Calculated properties

## Ga-Zn-O in the amorphous phase (Ga:Zn at. ratio 5:1), Ga atom (with a share of the trapped electrons; neighbours O at 1.86, 1.88 and 1.98 Å; nearest metal Ga at 2.38 Å; 1.7 Å from the defect) at an O vacancy with one H 3.9 Å away (charge -1; as H on metal; the missing O was bonded to 2 Ga and 2 Zn; the metals nearest to the vacant site are Ga at 1.4 Å, Ga at 1.7 Å, Ga at 2.1 Å, Ga at 3.0 Å and Ga at 3.6 Å)
DFT-r2SCAN results
remark: a learned potential made the glass; metals trap two of the electrons
Δns in the atomic sphere relative to the same atom without the defect: 0.14